C₃Ti₂V₂ (R3̄m)
functional: DFT-PBEsol
remark: without LO-TO splitting
top zone-centre optical mode: 700 cm-1